Simulation summary

Formula, Space group, System, Method, Remark, Result
ZnNi2SrF8, Cmmm, "H-for-F substitution (H(F)) (next to 2 Ni and 1 Zn), substituted fraction x = 1/32", DFT-PBEsol, -, total spin magnetic moment of the cell 16 μ_B; largest on-site spin moment 1.677 μ_B
Sc2SbBi, P6_3/mmc, -, DFT-HSE06, -, elastic tensor component C33 114.9 GPa; elastic tensor component C44 56.48 GPa; Poisson's ratio ν_H in the Hill approximation 0.252
Ti2VO6, Pnnm, "(100) surface, 7.0 Å film", CHGNet 0.3.0 (machine-learned potential), -, γ_surf 0.5 J/m2
ZnIn6SiN8, P-42m, "Al substituting for Si, 1 in 4", DFT-HSE06, doubtful, total spin magnetic moment of the cell 1 μ_B
Ta2NbZrSiGe, Imm2, -, DFT-r2SCAN, -, formation energy from the elements -0.6 eV per atom
(110)-oriented calcium metavanadate surface, C2/c, d_slab = 14.0 Å, DFT-HSE06, -, γ_surf 0.4 J/m2
Ru2CoAl3, P4/nmm, "(100) surface, 6.2 Å film", DFT-PBEsol, -, density of electronic states g(E) within roughly 0.2 eV on either side of the Fermi level 0.955 states/eV per atom; spin polarisation of the electronic states near the Fermi level -24.73 %; largest on-site spin moment 0.748 μ_B
Sn2Ni8Sb, Immm, "neutral Sn-site vacancy (V(Sn)), 33-site supercell, all Δμ = 0 relative to the elemental phases", BEEF-vdW, doubtful: it includes the strain energy of another functional's geometry, energy of formation 2.5 eV